Compound & Space group & System & Functional & Remark & Result \\
\hline
amorphous In-Ga-Zn oxide (In:Ga:Zn = 3:1:1) & - & In atom (bonded to 6 O; 3.50 Å from the defect) at an O vacancy holding two H (charge +2; as one H on metal and a hydroxyl; the missing O was bonded to 1 In and 2 Ga; nearest metals Ga at 1.9 Å, Ga at 2.2 Å, In at 2.8 Å, In at 3.4 Å and In at 3.5 Å) & LAK on r2SCAN geometries & such values missed their lab check, which had only other elements; a learned potential made the glass & C_Q(¹¹⁵In) 146 MHz \\
Ga-Zn-O in the amorphous phase (Ga:Zn at. ratio 1:1) & - & Zn atom (bonded to 4 O; 3.63 Å from the defect) at an O vacancy holding one H (charge -1; as H on metal; the missing O was bonded to 2 Ga and 1 Zn; nearest metals Ga at 1.8 Å, Ga at 1.8 Å, Zn at 2.4 Å, Zn at 3.0 Å and Zn at 3.3 Å) & LAK on r2SCAN geometries & such values missed their lab check; a learned potential made the glass; metals trap two of the electrons & ⁶⁷Zn C_Q 35.5 MHz \\
a 4-atom Re cluster on Si(111), with one CH3 on each top Si atom & - & lowest form found, unreacted with the surface & r2SCAN+rVV10 & this method missed its lab check; may include a change of the surface itself; rests on an intact structure that is metastable against reacting with the surface & −E$_{form}$ per atom of the adsorbed cluster, relative to isolated adatoms (positive = stable) 3.11 eV; E_(N−1) + E$_1$ − E$_N$ (adsorbed clusters and isolated adatom) 5.24 eV; fragmentation energy into adsorbed clusters of 2 and 2 atoms 5.84 eV \\
tantalum diboride & #191 & vacancy-mediated platinum diffusion, on Ta's site, paired with a vacancy of Ta & optB86b-vdW on r2SCAN geometries & the same calculation in r2SCAN missed its lab check & diffusion activation energy at constant vacancy concentration 4.49 eV \\
zinc-blende GaAs & F-43m & Be on Ga's site next to Te on As's site, charge 0, atom: Be with 3 As at 2.26 Å and 1 Te at 2.51 Å, part of the defect & r2SCAN ΔSCF & such values missed their lab check, which had only other elements; one k-point can split like atoms by about 0.3 eV & Be 1s binding energy minus that of beryllium substituting for gallium in charge state -1 0.45 eV \\
InGaZnO$_4$ in the amorphous phase & - & O atom (bonded to 1 In, 1 Ga and 1 Zn; 2.98 Å from the defect) at interstitial H (charge -1; as H on metal; nearest metals Ga at 1.7 Å, Zn at 1.7 Å, Zn at 2.7 Å, Ga at 3.3 Å and Ga at 3.3 Å) & r²SCAN & such values missed their lab check; a learned potential made the glass; usually not the lowest form at this charge; includes a lasting rearrangement of the glass & ¹⁷O C_Q 4.96 MHz; quadrupole asymmetry parameter η 0.38 \\
elementary step N$_2$H$_4$* → NH$_2$NH* + H* on the Ru(0001) surface precovered by 1.9 chd nm⁻² & - & 1.59 nm² cell, chd: 1,3-cyclohexadiene & harmonic transition-state theory on RPBE//rev-vdW-DF2 & - & 200 °C forward rate constant, log10(k/s⁻¹) 7.5; 300 °C forward rate constant, log10(k/s⁻¹) 8.6; 400 °C forward rate constant, log10(k/s⁻¹) 9.3; log10 k$_b$ (s⁻¹ per site, unit coverages) at 300 °C 1.0 \\
CuAu-I ordered In$_{0.5}$Ga$_{0.5}$As & #115 & point defect Ru$_{\mathrm{Ga}}$, net spin 0 μB at charge +1 and 1 μB at charge 0 & HISS & such barriers missed their lab check, and real ones can be far lower & activation barrier for capture of an electron at charge +1, Marcus model 0.08 eV; classical hole capture barrier at charge 0 from the configuration coordinate diagram 0.04 eV; ΔE$_b$ for h⁺ capture (Marcus), initial charge state 0 0.04 eV \\
O vacancy with added H and OH near the interface of nitrided SiO2 on the polar faces of 4H-SiC & - & 0.9 Å into the amorphous SiO2 from interface 1, the Si face, (0001), of 4H-SiC against nitrided SiO2 & HSE & one site in one model; one charge is only metastable; a lower structure may be missing; its rebonding leaves an atom further out short of a bond; the defect moves or rebonds away from this site; this method missed its lab check & E$_t$ − E$_v$ (+1/0), 4H-SiC -0.26 eV \\
NbP & I41md & NbAs-type structure, in shear on (001) along [110], other stresses relaxed & r²SCAN & - & frequency of the softest non-translational phonon mode in a small supercell under 21% shear strain (negative values denote imaginary modes) 3.63 THz \\
amorphous In-Ga-Zn oxide (In:Ga:Zn = 1:4:1) & - & Zn atom (bonded to 5 O at 1.90 to 2.33 Å), defect-free, quenched sample 8 & r²SCAN & such values missed their lab check; a learned potential made the glass & ⁶⁷Zn C_Q 39.9 MHz; quadrupole asymmetry parameter η 0.65 \\
alpha-alumina & #167 & Zn$_{\mathrm{Al}}$–Zn$_{\mathrm{Al}}$ pair, charge -1, spin 1/2, about C1 symmetry, nucleus: O with 3 Al at 1.82 to 1.93 Å and 1 Zn at 1.92 Å, 3.91 Å from the atom with the most spin & r2SCAN on HSE06 geometries & HSE06, which gave the structure, may spread the hole too far; in a test radical the isotropic part was over 25% off the all-electron value & isotropic part of the ¹⁷O hyperfine tensor -14.0 MHz; axial component of the ¹⁷O hyperfine tensor, (A∥ − A$_{iso}$)/2 -10.1 MHz \\
hexagonal lanthanum oxide & - & Y$_{\mathrm{La}}$–Zr$_{\mathrm{La}}$ pair, charge 0, spin 1/2, about Cs symmetry, nucleus: La with 7 O at 2.37 to 2.97 Å, 3.62 Å from the atom with the most spin, mean of 2 alike & HSE & this charge is never the stable one & net spin within the atom's Voronoi cell 0.059 electrons; p contribution to the site's PAW-sphere spin magnetisation 0.002 electrons; d-projected spin magnetization within the atom's PAW sphere 0.025 electrons; atomic f spin population ρ$_f$ (PAW sphere) 0.008 electrons \\
intermediate of the gas-phase ligand exchange YCp3 + Al(CH3)3 → Y(CH3)Cp2 + Al(CH3)2Cp & - & singlet, with both the old and the new bonds & ωB97X-D3(BJ) & - & aluminum–carbon distance for the bond that the reaction forms 2.24 angstrom; Al–C Mayer BO (bond made in the reaction) 0.45 \\
diamond-cubic germanium & #227 & Al$_{\mathrm{Ge}}$–N$_{\mathrm{Ge}}$ pair, at the measured lattice, charge -2, Cs symmetry & RPBE & the cell may be too small & N-Al bond distance at the defect in the 64-site cell with one k-point 1.904 angstrom \\
zinc-blende SiGe & F-43m & Fe on Si's site, an ordered alloy, charge -2, spin 2, about Td symmetry, nucleus: Ge with 4 Si at 2.40 Å, 8.21 Å from the atom with the most spin, mean of 24 alike & PBEsol on HSE06 geometries & a mean over unlike nuclei or directions & net spin within the atom's Voronoi cell -0.001 electrons \\
clean Cu$_2$O(111) slab & - & C atom (in C6H16NSi; bonded to H, N and 2 C; one of 2 alike) of reacted SiH3(NiPr2) (split into C6H16NSi (on Cu and O) and H (on Cu)), coverage 0.81 per nm² & r2SCAN on r2SCAN+rVV10 geometries & another termination may be more stable; the surface is metastable, as it has a lower form; includes a rearrangement of the slab; other products may be lower & ground-state partial charge on C from Bader analysis 0.32 e; initial-state ΔBE(C 1s) range across like atoms (max − min) 0.08 eV \\
one Sr atom on free-standing monolayer InSe with one Se vacancy in the upper face & - & - & rev-vdW-DF2 on r2SCAN+rVV10 geometries & not checked against measurements; a trap on the path costs more to leave; leaving the opening costs more & through-sheet diffusion barrier from above, starting at the landing site 0.74 eV; crossing barrier from the lower face to the upper face, with the landed adatom as initial state 1.36 eV \\
HfZrO4 & Pc & C on O's site next to La on Zr's site, polar orthorhombic phase, Hf and Zr in alternate (001) planes, charge 0, spin 1/2, on the O site with 1 Hf and 2 Zr at a mean 2.11 Å, about C1 symmetry, nucleus: La with 7 O at 2.33 to 2.97 Å and 1 C at 2.53 Å, part of the defect, 2.53 Å from the atom with the most spin & PBEsol on HSE06 geometries & the isotropic part lacks core polarization & A$_{iso}$(¹³⁹La) -27.3 MHz; lanthanum-139 axial hyperfine parameter b (with A∥ = a + 2b) 7.49 MHz \\
2H-tungsten diselenide & - & N$_{\mathrm{Se}}$–V$_{\mathrm{Se}}$ pair, 2H polytype, at the measured lattice, charge -1, C1 symmetry, local vibrational mode: the 3rd highest of 4 & r²SCAN & the ground state's spin is unsure & harmonic ¹⁴N → ¹⁵N isotope shift for the defect N atom -17.6 cm⁻¹ \\
a single Mg adatom at a B step (with a triangular microfacet) of Au(111) & - & - & transition-state theory on RPBE with r2SCAN+rVV10's prefactor & the same calculation in r2SCAN+rVV10 missed its lab check on barriers & terrace hopping rate per path at 25 °C 4.2e+10 s⁻¹; terrace hopping rate per path at 100 °C 9.1e+10 s⁻¹ \\
Pca2₁ Hf$_{0.5}$Zr$_{0.5}$O$_2$ with 6.25% Al on cation sites and 3.12% Cl on anion sites & - & stress-free, one quasi-random Hf15Zr15Al2O62Cl2 cell & DFT-LDA & - & orientationally averaged static dielectric constant, clamped cell 23.5; κ along the long axis a (static, fixed strain) 19.3; ε$_{22}$^S (static) 25.3; static dielectric constant along the polar c axis at fixed strain 25.8 \\
m-hafnium oxide & - & Lu$_{\mathrm{Hf}}$–V$_{\mathrm{O}}$ pair, on the O site with 3 Hf neighbours at a mean 2.08 Å, net spin 0 μB at charge -1 and 1 μB at charge -2 & r²SCAN & the pair isn't bound at some charges; one charge would lose its carrier to a band & generalised configuration coordinate offset ΔQ between the -1 and -2 charge states 1.94 amu^½ Å; max. atomic displacement, -1/-2 0.11 angstrom \\
bare (111) facet of CuO & - & reaction Cu* + 2 H(Me2amd)(g) → Cu vacancy holding 2 H + Cu(Me2amd)2(g) (Me2amd = N,N'-dimethylacetamidinate) at a top Cu atom (originally bonded to 3 O), 1.39 nm² cell & rev-vdW-DF2//r2SCAN+rVV10 & r2SCAN+rVV10 missed its lab check on which materials etch; another spin state is close in energy; its electronic state is in doubt; r2SCAN+rVV10 distorts this crystal's cell & ΔE$_{overall}$ per atom removed 0.52 eV \\
otherwise H-covered diamond(001)-2×1 & - & reaction H2O(g) → OH* + H* (dissociative adsorption) at the two atoms of one dimer (bare C and bare C), 1.01 nm² cell & transition-state theory on ωB97M-V//r2SCAN+rVV10 with a CCSD(T) cluster correction & r2SCAN+rVV10 missed its lab check on barriers & log10(rate/s⁻¹) per free site from the gas at 1 Torr, 700 °C -2.6; log10(rate/s⁻¹) per free site from the gas at 1 Torr, 900 °C -1.7; log10(rate/s⁻¹) per free site from the gas at 1 Torr, 1100 °C -1.0 \\
aqueous cleavage of the Hf-N bond of Hf(NH2)3-NHHf(NH2)3 (a cluster model of a nitrogen-rich nitride of Hf) by OH⁻ & - & 3 further explicit waters, etchant at 1 mol/L, hydrolysis & LC-ωPBE-D3(BJ)/SMD//B3LYP-D4 & this method missed its lab check; includes the metal's uptake of water; the metal may hold too few waters; forms with a further bridge, which can be much lower, were left out & G$_{rel}$ of the reactant complex (RC) at 25 °C, with the infinitely separated reactants set to zero -345.6 kJ mol⁻¹; free energy change from the separate reactants to the Hf-N bond-breaking transition state at 25 °C -290.1 kJ mol⁻¹ \\
gas-phase silylation reaction InF$_3$ + SiH$_2$Cl$_2$ → In(SiHCl$_2$)F$_2$ + HF & - & - & ωB97X-D3(BJ) & - & distance between the In and F atoms of the reacting bond in the first reactant 1.92 angstrom; MBO(In–F) for the reacting bond in the first reactant 0.91; Hirshfeld stockholder charge of the first reactant's indium atom 0.99 e; separation between the H and Si atoms of the second reactant's reacting bond 1.47 angstrom; MBO of the reacting H–Si bond in reactant 2 0.94 \\
acid hydrolysis of the Si–C bond in the low-k organosilicate cluster model Si(OH)$_3$-CH$_3$ by aqueous H$_3$O⁺ & - & no further explicit waters, etchant at 1 mol/L, direct path with no adduct & PBE0-D3(BJ)/SMD//B3LYP-D4 & this method missed its lab check; with so few waters the separated reactants lie too high, so the etchant seems too reactive & Gibbs free energy change from the isolated reactants to the first transition state, which involves hydrogen transfer, at 25 °C 111.5 kJ mol⁻¹; Gibbs energy of the uncleaved intermediate referenced to infinitely separated reactants at 25 °C 95.5 kJ mol⁻¹; Gibbs energy of the second transition state relative to the separated reactants (Si-O forms and Si-C breaks, 25 °C) 113.8 kJ/mol; Gibbs free energy of the product complex relative to the separated reactants at 25 °C -36.1 kJ mol⁻¹ \\
the Zr adatom on Si-terminated C49 ZrSi2(130) & - & ideal cut, lowest-energy termination & GGA-PBEsol & the same calculation in r2SCAN missed its lab check on pure metals' adatoms; its lowest form is Si vacancy plus Si adatom plus Zr adatom; a lower path may exist; may depend on the cell's size; uses lower magnetic states in which it wasn't relaxed; this ideal face wouldn't be stable in equilibrium & migration energy along [001] 0.87 eV; E$_f$ + E$_m$, diffusion ∥ [001], stoichiometric, 300 °C 2.71 eV; energy of the saddle point for diffusion in the [001] direction with respect to the unreconstructed defect 0.70 eV; migration energy E$_m$ for motion across [001] 2.61 eV; total activation energy of diffusion (E$_{form}$ + E$_{mig}$), direction perpendicular to [001], stoichiometric crystal at 300 °C 4.46 eV; energy barrier for migration transverse to [001] from the lowest metastable minimum on the path 2.23 eV \\
tetragonal MoSi$_2$(110) surface (Mo/Si-terminated) containing one Mg-on-Mo point defect 4.6 Å deep & - & - & BEEF-vdW on rescaled rev-vdW-DF2 geometries & the same calculation in rev-vdW-DF2 missed its lab check on pure metals & Mg_Mo defect formation energy with chemical potentials from solid Mg and solid Mo 3.27 eV \\
Ga3AlP4 & P-43m & Re on Al's site, an ordered alloy & r2SCAN with HSE06 band edges & - & E$_{ZPL}$ (electron capture, initial charge +1) 1.73 eV; lattice relaxation energy for electron capture by the +1 charge state 0.10 eV; emission FWHM at room temperature for electron capture in charge state +1 0.17 eV \\
(110) CuBr surface & - & reaction Cu(py)2* + Br* → Cu vacancy + CuBr(py)2(g) (py = pyridine) at a top Cu atom (originally bonded to 3 Br), 1.78 nm² cell & rev-vdW-DF2//r2SCAN+rVV10 & not checked against measurements; the whole slab distorted, so it may not be the real surface & energy change on desorption of the etch product 1.85 eV \\